r2SCAN gives Lu12Ni2Sn3 (I4/mmm) a magnetic moment of 0.00 μB per atom.
PBE gives Sr2B6O11 (P1) a magnetic moment of 0.00 μB per atom.
r2SCAN gives Lu2Pt3Si (P-1) a magnetic moment of 0.00 μB per atom.
r2SCAN+rVV10 gives LaScOS2 (P21/m) a magnetic moment of 0.00 μB per atom.